First-principles data

We ran transition-state theory on rev-vdW-DF2//r2SCAN+rVV10 on the reaction MoOF3* + H2 → MoHOF2* + HF on β-Si3N4(0001) with 6.0 OH and 6.0 NH per nm², carrying the product of O-H* + MoOF4 → O-MoOF3* + HF (lateral cell area 1.50 nm², under 10 Pa of gas) (remark: not checked against measurements; the precursor's own reaction is doubtful; the slab has a lower form) and found that its Arrhenius activation energy referenced to the adsorbed state at 250 °C is 1.50 eV, its log10 of the surface reaction rate constant relative to the adsorbed state, k in s⁻¹, T = 250 °C is -3.7, its common logarithm of the rate coefficient for the reverse process (per second) at 250 °C is 7.6, its E_a for desorption of the gaseous product (Arrhenius, 250 °C) is 0.57 eV, its log10 of the rate coefficient for desorption of the gaseous product in s⁻¹ at 250 °C is 10.9 and its log10 of the probability of reaction per gas-surface collision at 250 °C is -17.0.
We ran ωB97X-D3(BJ) on gaseous Co(SiH3)(CO)2 (name: dicarbonyl(silyl)cobalt) (remark: a ground state's spin is unsure) and found that its d(Co–Si) is 2.386 Å, its Co–C interatomic distance (central atom to ligand) is 1.896 Å, its C–Co–C valence angle is 104 degrees, its smallest C–Co–Si bond angle is 101 degrees and its ∠(C–Co–Si)_max is 154 degrees.
We ran r2SCAN meta-GGA on a Zn atom (bonded to 4 O; 3.56 Å from the defect) at an O vacancy holding one H (charge -1; as H on metal; the missing O was bonded to 3 In and 1 Zn; nearest metals Zn at 1.7 Å, In at 2.0 Å, In at 2.3 Å, In at 2.3 Å and Zn at 3.0 Å) in amorphous InGaZnO4 (remark: such values missed their lab check; a learned potential made the glass; it may ionize in a larger cell; metals trap two of the electrons, and in HSE06 such forms are almost never as stable as charge +1) and found that its ⁶⁷Zn NQCC (C_Q) is -12.7 MHz and its EFG asymmetry parameter η is 0.48.
We ran HSE06 on r2SCAN+rVV10 geometries on Si-doped tetragonal Hf0.5Zr0.5O2 (P42/nmc) with 6.25% of the cation sites substituted (epitaxially strained to the (001) plane of the polar phase at -2% biaxial strain, in its own lowest-energy orientation, single Hf15Zr15Si2O64 SQS) (remark: not checked against measurements; the tetragonal cell is distorted, and is tetragonal only on average) and found that its energy of the highest filled state with respect to the polar Pca2_1 film's, with the anions as the alignment reference is -0.19 eV and its anion-aligned conduction band edge, with the polar Pca21 film's conduction band edge as zero is 0.01 eV.
We ran PBEsol on HSE06 geometries on the point defect Ti_Si in 4H-silicon carbide (4H polytype, charge -1, spin 1/2, on the quasi-cubic site of Si, about C1 symmetry, nucleus: Ti with 4 C at 2.02 to 2.12 Å, part of the defect and with the most spin) (remark: not fully relaxed; sensitive to the k-mesh) and found that its N↑ − N↓ in the atom's Voronoi cell is 0.553 electrons.
We ran r2SCAN ΔSCF on a Ti atom (bonded to 3 O at 2.00 to 2.22 Å and 3 N at 2.06 to 2.07 Å; in the electrode's outer plane that the polarization points towards) in a stack of TiN(111)/orthorhombic Hf0.5Zr0.5O2/TiN(111) stack (remark: atoms' shifts narrowly missed their lab check; one small model of the interface; the stack's own moments are left out) and found that its Fermi-level-referenced Ti 2p3/2 binding energy (calibrated with one measured line) is 455.04 eV and its ΔBE (Ti 2p, vs. electrode-interior mean) is -0.08 eV.
When the gas-phase dissociative electron attachment e⁻ + SiMe3(NMe2) → SiMe2(NMe2)⁻ + CH3 is calculated with r2SCAN-D4//ωB97X-D3(BJ) (remark: not checked against measurements), the 0 K thermochemical limit for the reaction is 2.86 eV.
We ran optB88-vdW//rev-vdW-DF2 on the reaction CH2N* → HCN* + H* on Ir(111) (remark: not checked against measurements) and found that its Δ_rE for separately adsorbed species is 0.30 eV.